Formula; System; Method; Remark; Result
Ga_Si near the SiO2/GaN polar-face interfaces; 3.8 Å into the amorphous SiO2 from interface 2, the N face, (000-1), of GaN against SiO2, at a site bonded to 4 O, Fermi level at the VBM of GaN, against α-Ga and Si; r2SCAN meta-GGA; "one site in one model; not checked against measurements"; formation energy (q = -1) 5.31 eV
atomic H adsorbed on Ru/Si-terminated CsCl-type RuSi(110) precovered with 5.1 I per nm²; 0.97 nm² cell; optB88-vdW//rev-vdW-DF2; "the same calculation in rev-vdW-DF2 missed its lab check on clean surfaces; the layer rearranges into a higher form than its reference, and a lower one may exist"; "H2(g)-referenced formation energy 0.05 eV; change in adsorption energy relative to the clean surface (positive = weaker binding) 0.24 eV"
H interstitial near the amorphous Al2O3/bixbyite In2O3(001) interface; 0.9 Å into the bixbyite In2O3 from interface 1, bonded to 1 O at charge +1, bonded to 1 Al + 1 In at charge -1, Fermi level at the VBM of bixbyite In2O3, against H2 molecules; r2SCAN meta-GGA; "one site in one model; includes a wider rearrangement of the stack; its depth differs with its charge; not checked against measurements"; formation energy (q = +1) -2.63 eV
In vacancy near the interface of HfO2 on an In-terminated InAs(001) surface; 6.7 Å into the InAs from interface 2, the lower cation-terminated (001) face of InAs against HfO2, at a site bonded to 4 As, Fermi level at the VBM of InAs, against tetragonal In; HISS; "one site in one model; a hybrid's energy for a metal is a doubtful reference; not checked against measurements"; "formation energy (q = -2) 5.07 eV; formation energy (q = -3) 5.87 eV"
Al/Cu-terminated θ-CuAl2(101) with adsorbed cyclo[CH2CH2CH2CH2CH]; -; rev-vdW-DF2; this method missed its lab check; E_f (vs. CH4(g), H2(g)) 3.53 eV
AlH(N(CH3)3) adsorbed on Al/Ru-terminated RuAl(110); -; rev-vdW-DF2; this method missed its lab check; formation energy referenced to solid Al and gas-phase CH4, NH3 and H2 -0.18 eV
Hf(CH2)(CH3)Cp2 adsorbed on Hf/N-terminated HfN(100); -; r²SCAN+rVV10//rev-vdW-DF2; the same calculation in rev-vdW-DF2 missed its lab check; reaction energy of formation from solid hafnium, gaseous CH4 and gaseous H2 10.73 eV
Rh(CH2CHCHCH2)Cp adsorbed on Rh(100); -; r²SCAN+rVV10//rev-vdW-DF2; "the same calculation in rev-vdW-DF2 missed its lab check; an adsorbate's ring lies on the surface, and has nearly left its metal"; "formation energy (against Rh(CH2CHCHCH2)Cp(g)) -4.63 eV; reaction energy of formation from solid rhodium, gaseous CH4 and gaseous H2 7.49 eV"
near-interface N_O in an a-SiO2/a-InGaZnO4 stack; 1.3 Å into the amorphous InGaZnO4 from interface 1, at a site bonded to 1 Ga + 2 In, Fermi level at the VBM of amorphous InGaZnO4, against N2 molecules and O2 molecules; r2SCAN meta-GGA; "one site in one model; includes a wider rearrangement of the stack; an unsure charge correction; not checked against measurements"; formation energy (q = +4) 0.72 eV
V_OH defect (one H inside an O vacancy) in a-In-Ga-Mg-O with In:Ga:Mg = 1:1:1; mean over sites, Fermi level at the conduction band minimum, against ½O2 and ½H2; HSE06 (relaxed in HSE06); "a learned potential made the glass; not checked against measurements; some of its traps are shallow in r2SCAN, and may ionise in a larger cell"; defect formation energy, q = -1 4.14 eV
CH2OH adsorbed on the Ru(0001) surface with 1.3 preadsorbed Cp ligands per nm²; 1.59 nm² cell; optB88-vdW//rev-vdW-DF2; the same calculation in rev-vdW-DF2 missed its lab check on clean surfaces; formation energy relative to CH4(g), H2O(g) and H2(g) 0.86 eV
interstitial oxygen close to the interface of SiO2 with the (1-100) face of 4H-SiC; 4.7 Å into the amorphous SiO2 from interface 2, bonded to 1 O + 1 Si at charge 0, bonded to 2 Si at charge -2, Fermi level at the VBM of 4H-SiC, against O2 molecules; r2SCAN meta-GGA; "one site in one model; not checked against measurements"; "formation energy (q = 0) 1.36 eV; formation energy (q = -1) 2.07 eV; formation energy (q = -2) 3.09 eV"
near-interface O vacancy in Si2N2O/Si(001); 0.3 Å into the amorphous Si2N2O from interface 1, at a site bonded to 2 Si, Fermi level at the VBM of Si, against O2 molecules; HISS; "one site in one model; the carrier is trapped on other atoms nearby; not checked against measurements"; formation energy (q = +1) 5.38 eV
interstitial O near the interface of HfSiO4 on Si(001); 0.5 Å into the Si from interface 2, the lower (001) face of Si against HfSiO4, bonded to 3 Si at charge +2, bonded to 2 Si at charge -2, Fermi level at the VBM of Si, against O2 molecules; HISS; "one site in one model; its rebonding leaves an atom further out short of a bond; not checked against measurements"; "formation energy (q = -1) 0.12 eV; formation energy (q = -2) 1.36 eV"
interstitial H in amorphous In-Si oxide (In:Si = 14:1); mean over sites, Fermi level at the conduction band minimum, against ½H2; r2SCAN meta-GGA; "a learned potential made the glass; not checked against measurements; some of its traps are shallow in r2SCAN, and may ionise in a larger cell"; defect formation energy, q = -1 1.37 eV
atomic H adsorbed on Al/Ir-terminated IrAl(110) precovered with 2.9 PF3 per nm²; 1.02 nm² cell; r²SCAN+rVV10//rev-vdW-DF2; the same calculation in rev-vdW-DF2 missed its lab check on clean surfaces; "H2(g)-referenced formation energy -0.82 eV; change in adsorption energy relative to the clean surface (positive = weaker binding) -0.09 eV"